Relaxed structures from a DFT study of interstitial H at the Sb core of the 90° Shockley partial in GaSb (F-43m)

They can include metastable forms and reference structures, such as a clean host or a free molecule. Learned potentials proposed many of the starting structures, and made any amorphous part.

The defect in the dipole's cell (Ga288HSb288, charge -3), relaxed in r2SCAN:
577
Lattice="21.2393 -21.3152 0.0118 23.7565 21.3152 -0.032 0 0 17.3492" pbc="T T T"
Sb 22.118 -18.213 0.009
Ga 24.59 -17.316 0.012
Sb 24.483 -14.661 0.011
Ga 19.481 -13.753 0.012
Ga 26.947 -13.729 0.008
Sb 11.879 -11.115 0.013
Sb 19.444 -11.09 0.012
Sb 26.904 -11.093 0.009
Ga 21.952 -10.206 0.013
Sb 29.387 -7.6 0.01
Sb 21.982 -7.548 0.018
Ga 31.879 -6.79 0.034
Ga 24.488 -6.653 0.018
Ga 9.304 -6.627 0.015
Ga 16.98 -6.65 0.007
Sb 31.907 -4.178 0.044
Sb 9.214 -3.961 0.019
Sb 17.103 -3.988 0.005
Sb 24.604 -3.997 0.026
Sb 39.187 -4.047 -0.007
Ga 34.359 -3.282 0.035
Ga 4.153 -3.105 0.012
Ga 19.656 -3.11 0.018
Ga 27.113 -3.093 0.026
Sb 20.013 -0.462 0.022
Sb 27.444 -0.449 0.02
Ga 1.254 0.446 0.029
Ga 22.535 0.45 0.025
Ga 38.903 0.405 -0.019
Sb 30.448 3.035 0.001
Sb 22.859 3.1 0.016
Sb 15.518 3.237 0.009
Ga 33.066 3.853 0.007
Ga 25.392 3.995 0.021
Ga 40.837 4.009 -0.023
Ga 17.997 4.059 0.012
Sb 33.097 6.563 -0.013
Sb 18.068 6.691 0.007
Sb 25.507 6.657 0.009
Ga 28.034 7.533 0.013
Ga 35.625 7.497 -0.015
Ga 20.552 7.574 0.003
Sb 13.121 10.201 -0.011
Sb 20.573 10.221 -0.003
Sb 28.066 10.201 -0.001
Ga 15.613 11.05 0.003
Ga 23.063 11.113 -0.009
Ga 30.585 11.085 0.002
Sb 15.588 13.679 0.013
Sb 23.023 13.767 -0.019
Sb 30.558 13.757 -0.012
Ga 18.042 14.625 -0.019
Ga 25.516 14.656 -0.018
Sb 25.415 17.313 -0.027
Sb 3.794 -0.448 0.098
Ga 8.607 0.43 0.08
Ga 14.942 0.679 0.354
Ga 12.657 0.667 1.351
Sb 13.226 -3.865 2.006
Sb 37.441 -0.46 1.958
Sb 11.878 3.159 2.031
Ga 13.171 -6.556 2.095
Ga 37.998 -3.037 2.141
Ga 42.545 0.458 2.13
Ga 36.953 3.817 2.141
Ga 7.033 4.058 2.126
Ga 14.289 4.153 2.141
Sb 36.888 6.539 2.143
Ga 9.42 7.603 2.105
Ga 21.763 14.645 2.149
Sb 21.655 17.293 2.135
Ga 24.123 18.193 2.139
Sb 23.806 20.853 2.149
Sb 18.383 -18.203 2.169
Ga 20.867 -17.302 2.179
Sb 20.751 -14.646 2.177
Sb 28.193 -14.618 2.159
Ga 15.651 -13.809 2.173
Ga 23.242 -13.757 2.177
Sb 15.65 -11.117 2.169
Sb 23.2 -11.101 2.178
Sb 30.63 -11.086 2.154
Ga 33.131 -10.26 2.177
Ga 10.622 -10.178 2.185
Ga 18.171 -10.213 2.183
Ga 25.688 -10.198 2.182
Sb 33.117 -7.638 2.193
Sb 10.634 -7.476 2.177
Sb 18.209 -7.539 2.193
Sb 25.712 -7.548 2.186
Ga 20.738 -6.659 2.191
Ga 28.206 -6.657 2.18
Ga 35.59 -6.747 2.182
Sb 35.588 -4.124 2.203
Sb 5.461 -3.971 2.19
Sb 20.863 -3.997 2.203
Sb 28.304 -4.005 2.191
Ga 23.393 -3.095 2.199
Ga 30.806 -3.126 2.193
Ga 7.967 -3.022 2.231
Ga 15.854 -3.049 2.151
Sb 23.707 -0.444 2.217
Ga 18.897 0.444 2.216
Ga 26.261 0.449 2.211
Ga 33.611 0.358 2.23
Sb 34.309 2.958 2.197
Sb 4.598 3.1 2.17
Sb 19.15 3.1 2.181
Sb 26.638 3.097 2.187
Ga 29.222 3.943 2.194
Ga 21.648 4.001 2.185
Sb 29.298 6.624 2.177
Sb 21.765 6.659 2.172
Sb 14.354 6.763 2.173
Ga 31.849 7.474 2.178
Ga 16.849 7.57 2.175
Ga 24.268 7.558 2.173
Sb 16.855 10.202 2.174
Sb 24.306 10.219 2.163
Sb 31.871 10.178 2.164
Ga 19.329 11.105 2.163
Ga 26.813 11.112 2.163
Sb 19.286 13.751 2.153
Sb 26.789 13.776 2.155
Ga 29.298 14.678 2.16
Sb 31.049 -0.468 2.255
Sb 16.406 -0.433 2.251
Ga 5.097 0.457 2.252
Sb 7.687 -0.357 2.419
Sb 12.67 -0.381 3.878
H 36.103 -0.935 3.974
Ga 38.787 0.38 4.079
Ga 12.079 -2.977 4.229
Ga 10.674 4.115 4.23
Sb 22.128 -18.206 4.347
Sb 16.973 -14.66 4.336
Sb 24.484 -14.655 4.347
Ga 19.478 -13.764 4.343
Ga 26.96 -13.76 4.342
Sb 11.88 -11.128 4.345
Sb 19.446 -11.103 4.345
Sb 26.909 -11.114 4.345
Ga 14.388 -10.172 4.326
Ga 21.953 -10.214 4.348
Ga 29.389 -10.234 4.33
Sb 29.381 -7.604 4.348
Sb 14.406 -7.475 4.304
Sb 39.195 -4.025 4.301
Ga 4.119 -3.119 4.346
Sb 41.337 -0.456 4.278
Ga 1.26 0.455 4.33
Sb 38.336 3.038 4.301
Sb 15.437 3.102 4.285
Sb 8.209 3.229 4.329
Ga 17.926 3.982 4.343
Ga 40.826 3.993 4.298
Sb 18.04 6.637 4.338
Sb 10.66 6.743 4.257
Sb 25.516 6.668 4.339
Ga 20.528 7.538 4.338
Ga 35.628 7.479 4.317
Ga 13.134 7.608 4.342
Ga 28.044 7.555 4.334
Sb 13.125 10.228 4.346
Sb 20.56 10.191 4.327
Sb 28.089 10.23 4.327
Ga 15.618 11.073 4.339
Ga 23.049 11.094 4.331
Ga 30.615 11.131 4.322
Sb 15.59 13.702 4.337
Sb 23.012 13.749 4.319
Sb 30.623 13.823 4.319
Ga 18.043 14.645 4.317
Ga 25.502 14.641 4.32
Sb 25.391 17.297 4.311
Ga 20.408 18.203 4.301
Ga 24.602 -17.306 4.352
Sb 21.988 -7.556 4.352
Ga 31.867 -6.778 4.351
Ga 24.491 -6.652 4.355
Ga 16.951 -6.614 4.359
Ga 9.388 -6.507 4.354
Sb 31.826 -4.162 4.388
Sb 24.614 -3.999 4.36
Sb 17.038 -3.941 4.373
Sb 9.415 -3.795 4.359
Ga 34.294 -3.415 4.391
Ga 19.612 -3.09 4.366
Ga 27.123 -3.099 4.37
Sb 3.77 -0.458 4.352
Sb 27.444 -0.456 4.392
Sb 19.957 -0.442 4.447
Ga 15.154 0.429 4.402
Ga 22.496 0.454 4.398
Sb 30.436 3.018 4.385
Sb 22.865 3.103 4.353
Ga 33.056 3.829 4.386
Ga 25.399 4.002 4.351
Sb 33.098 6.545 4.367
Sb 34.468 -0.796 4.487
Ga 29.997 0.358 4.528
Ga 8.8 0.663 4.695
Ga 11.079 0.656 5.7
Sb 37.784 -0.442 6.392
Ga 42.545 0.455 6.447
Sb 11.823 3.146 6.377
Ga 9.431 7.587 6.446
Sb 18.364 -18.208 6.507
Ga 20.856 -17.31 6.515
Sb 20.744 -14.651 6.516
Sb 28.192 -14.608 6.526
Ga 15.69 -13.767 6.501
Ga 23.238 -13.762 6.518
Sb 15.667 -11.09 6.491
Sb 23.196 -11.105 6.519
Sb 30.635 -11.093 6.493
Ga 10.622 -10.183 6.512
Ga 18.187 -10.207 6.51
Ga 25.685 -10.2 6.512
Ga 33.121 -10.226 6.52
Sb 25.711 -7.55 6.524
Sb 33.112 -7.603 6.527
Sb 10.633 -7.483 6.518
Sb 18.223 -7.542 6.51
Ga 35.609 -6.786 6.538
Ga 20.747 -6.661 6.518
Ga 28.207 -6.66 6.521
Ga 13.166 -6.561 6.493
Sb 5.433 -4.008 6.504
Sb 20.871 -4.004 6.518
Sb 28.297 -4.017 6.542
Sb 13.214 -3.868 6.486
Ga 7.926 -3.053 6.505
Ga 23.399 -3.102 6.526
Ga 30.761 -3.058 6.546
Ga 37.973 -3.111 6.466
Sb 23.723 -0.453 6.541
Ga 26.232 0.46 6.535
Sb 4.598 3.114 6.511
Sb 19.125 3.089 6.519
Sb 26.622 3.107 6.524
Ga 37.022 3.931 6.485
Ga 14.308 4.011 6.471
Ga 21.638 3.987 6.517
Ga 29.187 3.987 6.522
Ga 7.043 4.072 6.524
Sb 21.759 6.65 6.509
Sb 36.941 6.615 6.486
Sb 14.334 6.659 6.489
Sb 29.281 6.655 6.51
Ga 16.821 7.536 6.5
Ga 24.266 7.543 6.508
Ga 31.825 7.517 6.504
Sb 16.844 10.177 6.501
Sb 24.302 10.204 6.499
Sb 31.861 10.205 6.495
Ga 19.325 11.08 6.491
Ga 26.81 11.091 6.497
Sb 19.291 13.726 6.472
Sb 26.777 13.754 6.488
Ga 21.763 14.645 6.486
Ga 29.283 14.647 6.482
Sb 21.663 17.299 6.471
Ga 24.133 18.203 6.483
Sb 23.843 20.869 6.486
Sb 35.583 -4.166 6.551
Ga 15.806 -3.009 6.566
Sb 31.419 -0.516 6.574
Sb 7.345 -0.436 6.614
Ga 18.663 0.449 6.609
Ga 4.867 0.451 6.559
Sb 34.49 3.001 6.557
Ga 35.247 0.42 6.725
Sb 16.061 -0.348 6.754
Sb 11.079 -0.411 8.206
Sb 14.44 -7.525 8.64
Sb 39.207 -4.084 8.613
Ga 11.711 -3.007 8.554
Sb 41.407 -0.467 8.639
Ga 29.967 0.374 8.574
Ga 38.91 0.411 8.586
Ga 10.688 4.093 8.564
Sb 10.65 6.72 8.613
Ga 35.618 7.494 8.648
Ga 18.056 14.593 8.64
Ga 20.407 18.182 8.64
Sb 22.125 -18.209 8.686
Ga 24.597 -17.309 8.688
Sb 24.491 -14.651 8.686
Sb 16.97 -14.647 8.678
Ga 19.478 -13.757 8.686
Ga 26.956 -13.714 8.682
Sb 11.876 -11.117 8.684
Sb 19.441 -11.093 8.686
Sb 26.921 -11.074 8.683
Ga 14.398 -10.207 8.664
Ga 21.949 -10.208 8.687
Ga 29.411 -10.198 8.662
Sb 29.426 -7.558 8.683
Sb 21.979 -7.55 8.694
Ga 16.978 -6.651 8.682
Ga 24.485 -6.654 8.693
Ga 31.919 -6.697 8.699
Ga 9.304 -6.627 8.686
Sb 31.941 -4.06 8.697
Sb 9.214 -3.961 8.691
Sb 17.101 -3.989 8.68
Sb 24.597 -3.999 8.705
Ga 4.154 -3.107 8.69
Ga 19.653 -3.11 8.694
Ga 27.104 -3.097 8.699
Sb 20.01 -0.462 8.699
Sb 27.421 -0.452 8.695
Ga 1.266 0.449 8.72
Ga 22.53 0.452 8.702
Sb 30.428 3.033 8.671
Sb 38.346 3.046 8.658
Sb 8.272 3.109 8.662
Sb 22.858 3.102 8.692
Sb 15.519 3.234 8.682
Ga 33.04 3.863 8.677
Ga 25.392 3.995 8.695
Ga 40.837 4.005 8.653
Ga 17.996 4.061 8.683
Sb 33.087 6.57 8.659
Sb 18.067 6.694 8.675
Sb 25.506 6.657 8.683
Ga 28.033 7.533 8.686
Ga 13.133 7.569 8.652
Ga 20.552 7.574 8.675
Sb 13.124 10.196 8.658
Sb 20.573 10.221 8.668
Sb 28.065 10.201 8.673
Ga 15.618 11.039 8.676
Ga 23.063 11.11 8.666
Ga 30.584 11.085 8.67
Sb 15.596 13.665 8.69
Sb 23.024 13.763 8.656
Sb 30.557 13.757 8.66
Ga 25.517 14.653 8.658
Sb 25.416 17.31 8.651
Ga 34.447 -3.299 8.762
Sb 3.801 -0.449 8.782
Ga 8.608 0.429 8.754
Ga 14.942 0.677 9.028
Sb 34.94 -0.709 9.136
Ga 12.657 0.666 10.024
Sb 37.539 -0.646 10.58
Sb 13.226 -3.863 10.68
Sb 11.878 3.157 10.705
Sb 18.389 -18.202 10.843
Sb 28.193 -14.619 10.833
Ga 15.65 -13.807 10.846
Sb 15.648 -11.115 10.843
Sb 30.627 -11.091 10.827
Ga 33.126 -10.272 10.841
Sb 10.634 -7.473 10.849
Ga 13.171 -6.554 10.769
Ga 38.007 -3.245 10.797
Ga 15.854 -3.047 10.826
Sb 31.042 -0.461 10.84
Ga 42.537 0.461 10.819
Sb 4.601 3.099 10.845
Ga 36.924 3.84 10.81
Ga 7.034 4.057 10.8
Ga 14.289 4.15 10.814
Sb 36.88 6.555 10.815
Sb 21.763 6.662 10.848
Sb 14.354 6.759 10.845
Ga 31.843 7.488 10.849
Ga 9.418 7.599 10.778
Ga 16.851 7.562 10.848
Ga 24.268 7.557 10.849
Sb 16.858 10.191 10.848
Sb 24.306 10.218 10.839
Sb 31.868 10.188 10.835
Ga 19.331 11.098 10.839
Ga 26.814 11.11 10.839
Sb 19.288 13.743 10.829
Sb 26.79 13.773 10.831
Ga 21.765 14.638 10.826
Ga 29.3 14.674 10.834
Sb 21.655 17.288 10.812
Ga 24.124 18.191 10.816
Sb 23.8 20.852 10.835
Ga 20.875 -17.298 10.854
Sb 20.753 -14.644 10.851
Ga 23.244 -13.755 10.851
Sb 23.203 -11.099 10.851
Ga 10.621 -10.173 10.856
Ga 18.17 -10.213 10.857
Ga 25.692 -10.194 10.855
Sb 33.11 -7.651 10.851
Sb 18.208 -7.539 10.868
Sb 25.719 -7.543 10.857
Ga 35.599 -6.841 10.891
Ga 20.736 -6.659 10.865
Ga 28.215 -6.65 10.851
Sb 35.59 -4.229 10.926
Sb 5.464 -3.975 10.866
Sb 20.859 -3.997 10.879
Sb 28.316 -3.999 10.861
Ga 23.388 -3.094 10.875
Ga 30.822 -3.12 10.882
Ga 7.969 -3.024 10.905
Sb 16.406 -0.432 10.928
Sb 23.708 -0.444 10.895
Ga 18.896 0.446 10.893
Ga 5.109 0.457 10.93
Ga 26.261 0.452 10.888
Sb 34.276 3.003 10.884
Sb 19.149 3.103 10.855
Sb 26.637 3.1 10.865
Ga 29.221 3.946 10.866
Ga 21.648 4.003 10.861
Sb 29.297 6.627 10.852
Ga 33.549 0.426 11.033
Sb 7.696 -0.358 11.095
Sb 12.67 -0.381 12.553
Ga 12.079 -2.977 12.905
Sb 41.248 -0.462 12.918
Ga 38.652 0.415 12.872
Ga 10.674 4.111 12.903
Sb 10.658 6.738 12.93
Sb 22.134 -18.206 13.02
Ga 24.607 -17.304 13.025
Sb 16.966 -14.664 13.01
Sb 24.485 -14.654 13.02
Ga 19.475 -13.769 13.017
Ga 26.962 -13.758 13.017
Sb 11.881 -11.112 13.019
Sb 19.445 -11.105 13.018
Sb 26.912 -11.112 13.018
Ga 14.39 -10.165 13.001
Ga 21.953 -10.215 13.02
Ga 29.393 -10.231 13.003
Sb 21.99 -7.556 13.024
Sb 29.388 -7.598 13.018
Sb 14.407 -7.469 12.978
Ga 31.883 -6.79 13.016
Ga 24.494 -6.65 13.025
Ga 16.952 -6.611 13.034
Ga 9.389 -6.508 13.029
Sb 31.913 -4.174 13.031
Sb 39.202 -4.052 13.01
Sb 24.62 -3.996 13.031
Sb 17.038 -3.938 13.049
Sb 9.416 -3.796 13.034
Ga 4.12 -3.121 13.021
Ga 19.612 -3.088 13.041
Ga 27.129 -3.091 13.033
Sb 3.777 -0.46 13.024
Ga 1.27 0.455 13.003
Sb 15.436 3.103 12.961
Sb 22.865 3.104 13.029
Sb 38.311 3.073 12.966
Sb 8.209 3.227 13.003
Ga 17.926 3.982 13.019
Ga 25.399 4.004 13.028
Ga 40.83 3.986 12.968
Sb 18.04 6.635 13.015
Sb 33.094 6.585 13.043
Sb 25.516 6.669 13.016
Ga 20.527 7.54 13.016
Ga 35.628 7.501 12.993
Ga 13.132 7.602 13.013
Ga 28.046 7.553 13.012
Sb 13.122 10.221 13.015
Sb 20.558 10.194 13.007
Sb 28.09 10.228 13.003
Ga 15.624 11.035 13.024
Ga 23.049 11.092 13.007
Ga 30.615 11.132 12.999
Sb 15.603 13.655 13.04
Sb 23.013 13.748 12.997
Sb 30.623 13.823 12.995
Ga 18.048 14.617 13.003
Ga 25.504 14.638 12.996
Sb 25.392 17.294 12.987
Ga 20.405 18.202 12.974
Ga 34.366 -3.275 13.063
Sb 19.96 -0.439 13.123
Sb 27.468 -0.448 13.067
Ga 15.153 0.429 13.077
Ga 30.041 0.374 13.139
Ga 22.501 0.454 13.075
Sb 30.453 3.04 13.063
Ga 33.06 3.887 13.08
Sb 33.957 -0.692 13.357
Ga 8.804 0.662 13.371
Ga 11.082 0.656 14.378
Sb 37.726 -0.496 15.141
Ga 42.51 0.451 15.096
Sb 11.823 3.146 15.053
Ga 14.308 4.013 15.146
Ga 9.429 7.58 15.119
Sb 21.658 17.303 15.148
Sb 23.823 20.869 15.135
Sb 18.361 -18.209 15.176
Ga 20.855 -17.313 15.185
Sb 20.741 -14.654 15.19
Sb 28.19 -14.612 15.2
Ga 15.702 -13.75 15.178
Ga 23.235 -13.766 15.191
Sb 15.674 -11.077 15.165
Sb 23.193 -11.107 15.192
Sb 30.631 -11.101 15.167
Ga 10.623 -10.18 15.191
Ga 18.193 -10.2 15.185
Ga 25.683 -10.207 15.185
Ga 33.119 -10.243 15.191
Sb 25.706 -7.555 15.195
Sb 33.102 -7.625 15.2
Sb 10.634 -7.481 15.195
Sb 18.228 -7.537 15.183
Ga 35.593 -6.794 15.206
Ga 20.752 -6.658 15.191
Ga 28.201 -6.673 15.191
Ga 13.167 -6.559 15.169
Sb 35.553 -4.175 15.219
Sb 5.435 -4.009 15.179
Sb 20.876 -4.001 15.191
Sb 28.287 -4.027 15.206
Sb 13.214 -3.867 15.161
Ga 30.792 -3.22 15.213
Ga 37.95 -3.161 15.174
Ga 7.927 -3.054 15.18
Ga 23.405 -3.1 15.198
Ga 15.806 -3.007 15.242
Sb 23.737 -0.452 15.214
Ga 4.871 0.45 15.231
Ga 26.25 0.462 15.211
Sb 34.526 3.049 15.211
Sb 4.598 3.112 15.185
Sb 19.124 3.09 15.195
Sb 26.626 3.109 15.2
Ga 21.638 3.987 15.192
Ga 29.192 3.981 15.204
Ga 37.039 3.983 15.17
Ga 7.043 4.069 15.198
Sb 14.332 6.662 15.166
Sb 21.758 6.651 15.186
Sb 29.285 6.652 15.188
Sb 36.951 6.652 15.16
Ga 16.822 7.527 15.182
Ga 24.266 7.544 15.184
Ga 31.824 7.525 15.191
Sb 16.848 10.165 15.19
Sb 24.302 10.205 15.175
Sb 31.861 10.211 15.176
Ga 19.323 11.084 15.175
Ga 26.81 11.091 15.173
Sb 19.288 13.733 15.169
Sb 26.778 13.754 15.163
Ga 21.761 14.648 15.16
Ga 29.284 14.646 15.159
Ga 24.13 18.206 15.153
Sb 31.362 -0.638 15.251
Sb 7.348 -0.437 15.288
Ga 18.664 0.45 15.284
Ga 35.283 0.474 15.26
Sb 16.061 -0.346 15.43
Sb 11.078 -0.411 16.884
Ga 11.711 -3.007 17.231
Sb 33.98 -0.687 17.199
Ga 10.688 4.094 17.24
Ga 14.4 -10.205 17.34
Ga 29.391 -10.23 17.337
Sb 14.442 -7.524 17.315
Sb 41.402 -0.466 17.292
Ga 30.009 0.375 17.329
Sb 38.356 3.049 17.315
Sb 8.272 3.109 17.337
Sb 10.649 6.721 17.289
Ga 13.132 7.574 17.33
Ga 20.399 18.188 17.315
Sb 16.976 -14.643 17.353
